DFT results

formula & symmetry & case & method & remark & result \\
\hline
β-Si$_{3}$N$_{4}$ & #176 & $\mathrm{P_{Si}}$-$\mathrm{Mg_{Si}}$ associate, charge 0, spin 1/2, about C1 symmetry, nucleus: N with 1 P at 1.69 Å and 2 Si at 1.78 Å, 2.9 Å from the atom with the most spin & HSE & - & ¹⁴N isotropic hyperfine coupling constant 3.06 MHz; ¹⁴N dipolar HFCC A$_{dip}$ (A∥ = A$_{iso}$ + 2A_dip) 2.53 MHz; ¹⁴N nuclear quadrupole coupling constant -2.67 MHz; η 0.73; Voronoi atomic spin population ρ 0.041 electrons; s-projected spin magnetization within the atom's PAW sphere 0.002 electrons \\
cubic BN & - & $\mathrm{v_{B}}$-$\mathrm{S_{N}}$ associate, charge +1, spin 1/2, about Cs symmetry, nucleus: N with 3 B at 1.53 to 1.56 Å, 2.86 Å from the atom with the most spin & r2SCAN on HSE06 geometries & may be spin-contaminated; in a test radical the isotropic part was over 25% off the all-electron value & ¹⁴N isotropic hyperfine coupling constant -59.6 MHz; ¹⁴N dipolar HFCC A$_{dip}$ (A∥ = A$_{iso}$ + 2A_dip) -27.6 MHz \\
wurtzite AlN & P63mc & Y on Al's site next to interstitial N, charge +1, spin 1, about C1 symmetry, nucleus: N with 4 Al at 1.85 to 1.91 Å, 3.61 Å from the atom with the most spin & r2SCAN on HSE06 geometries & in a test radical the isotropic part was over 25% off the all-electron value & ¹⁴N isotropic hyperfine coupling constant 3.50 MHz; ¹⁴N dipolar HFCC A$_{dip}$ (A∥ = A$_{iso}$ + 2A_dip) 0.99 MHz \\
sinoite (Si$_{2}$N$_{2}$O) & - & $\mathrm{P_{Si}}$-$\mathrm{P_{Si}}$ associate, charge +1, spin 1/2, about C1 symmetry, nucleus: N with 1 P at 1.66 Å and 2 Si at 1.75 to 1.76 Å, 4.69 Å from the atom with the most spin & HSE & this charge is never the stable one & ¹⁴N isotropic hyperfine coupling constant 4.31 MHz; ¹⁴N dipolar HFCC A$_{dip}$ (A∥ = A$_{iso}$ + 2A_dip) 1.30 MHz; ¹⁴N nuclear quadrupole coupling constant -3.10 MHz; η 0.46; Voronoi atomic spin population ρ 0.021 electrons; s-projected spin magnetization within the atom's PAW sphere 0.002 electrons \\
monoclinic ZrO$_{2}$ & #14 & $\mathrm{N_{O}}$-$\mathrm{C_{O}}$ associate, charge +2, spin 1/2, on the O site with 3 Zr at a mean 2.09 Å and the O site with 3 Zr at a mean 2.09 Å, about C1 symmetry, nucleus: N with 1 C at 1.23 Å and 3 Zr at 2.28 to 2.66 Å, part of the defect, 1.23 Å from the atom with the most spin & HSE & - & ¹⁴N isotropic hyperfine coupling constant -0.10 MHz; ¹⁴N dipolar HFCC A$_{dip}$ (A∥ = A$_{iso}$ + 2A_dip) 9.91 MHz; ¹⁴N nuclear quadrupole coupling constant 2.23 MHz; η 0.89; Voronoi atomic spin population ρ 0.203 electrons; s-projected spin magnetization within the atom's PAW sphere 0.002 electrons \\
wurtzite GaN & #186 & $\mathrm{Cr_{Ga}}$, charge -1, spin 2, about C3v symmetry, nucleus: N with 3 Ga at 1.92 Å and 1 Cr at 2.02 Å, 2.02 Å from the atom with the most spin & r2SCAN on HSE06 geometries & in a test radical the isotropic part was over 25% off the all-electron value & ¹⁴N isotropic hyperfine coupling constant -2.28 MHz; ¹⁴N dipolar HFCC A$_{dip}$ (A∥ = A$_{iso}$ + 2A_dip) -0.45 MHz \\
β-Ga2O3 & C2/m & N on O's site next to interstitial Li, charge +1, spin 1/2, on the O site with 3 Ga at a mean 1.87 Å, about C1 symmetry, nucleus: N with 3 Ga at 1.89 to 1.95 Å, part of the defect and with the most spin & HSE & - & ¹⁴N isotropic hyperfine coupling constant 34.6 MHz; ¹⁴N dipolar HFCC A$_{dip}$ (A∥ = A$_{iso}$ + 2A_dip) 41.5 MHz; ¹⁴N nuclear quadrupole coupling constant 4.22 MHz; η 0.12; Voronoi atomic spin population ρ 0.889 electrons; s-projected spin magnetization within the atom's PAW sphere 0.024 electrons \\
Ge-I & - & $\mathrm{N_{Ge}}$-$\mathrm{Ga_{Ge}}$ associate, at the measured lattice, charge -1, spin 1/2, about C3v symmetry, nucleus: N with 3 Ge at 2.08 Å and 1 Ga at 2.14 Å, part of the defect, 2.08 Å from the atom with the most spin & r2SCAN on HSE06 geometries & the cell is far too small for this state; sensitive to the k-mesh; in a test radical the isotropic part was over 25% off the all-electron value & ¹⁴N isotropic hyperfine coupling constant 135 MHz; ¹⁴N dipolar HFCC A$_{dip}$ (A∥ = A$_{iso}$ + 2A_dip) 1.14 MHz \\
wurtzite ZnO & - & $\mathrm{Na_{Zn}}$-$\mathrm{N_{O}}$ associate, charge -1, spin 1/2, about C3v symmetry, nucleus: N with 3 Zn at 1.93 Å and 1 Na at 2.30 Å, part of the defect and with the most spin & DD-PBE0 on HSE06 geometries & - & ¹⁴N isotropic hyperfine coupling constant 25.7 MHz; ¹⁴N dipolar HFCC A$_{dip}$ (A∥ = A$_{iso}$ + 2A_dip) 38.4 MHz; ¹⁴N nuclear quadrupole coupling constant 5.14 MHz; Voronoi atomic spin population ρ 0.847 electrons \\
quartz-type GeO$_{2}$ & - & $\mathrm{N_{O}}$-$\mathrm{Al_{Ge}}$ associate, charge +1, spin 1/2, about C1 symmetry, nucleus: N with 1 O at 1.33 Å, 1 Ge at 1.92 Å and 1 Al at 1.94 Å, part of the defect and with the most spin & r2SCAN on HSE06 geometries & in a test radical the isotropic part was over 25% off the all-electron value & ¹⁴N isotropic hyperfine coupling constant 56.9 MHz; ¹⁴N dipolar HFCC A$_{dip}$ (A∥ = A$_{iso}$ + 2A_dip) 35.6 MHz \\
alpha-quartz SiO$_{2}$ & #154 & $\mathrm{N_{O}}$-$\mathrm{Hf_{Si}}$ associate, charge +2, spin 1/2, about C1 symmetry, nucleus: N with 1 O at 1.32 Å, 1 Si at 1.80 Å and 1 Hf at 2.15 Å, part of the defect and with the most spin & HSE & - & ¹⁴N isotropic hyperfine coupling constant 29.6 MHz; ¹⁴N dipolar HFCC A$_{dip}$ (A∥ = A$_{iso}$ + 2A_dip) 31.7 MHz; ¹⁴N nuclear quadrupole coupling constant -5.50 MHz; η 0.72; Voronoi atomic spin population ρ 0.612 electrons; s-projected spin magnetization within the atom's PAW sphere 0.018 electrons \\
periclase (MgO) & - & $\mathrm{H_{i}}$-$\mathrm{N_{O}}$ associate, charge +1, spin 1/2, about Cs symmetry, nucleus: N with 1 H at 1.02 Å and 6 Mg at 2.17 to 2.30 Å, part of the defect and with the most spin & HSE & - & ¹⁴N isotropic hyperfine coupling constant 18.5 MHz; ¹⁴N dipolar HFCC A$_{dip}$ (A∥ = A$_{iso}$ + 2A_dip) 35.7 MHz; ¹⁴N nuclear quadrupole coupling constant -5.53 MHz; η 0.77; Voronoi atomic spin population ρ 0.690 electrons; s-projected spin magnetization within the atom's PAW sphere 0.016 electrons \\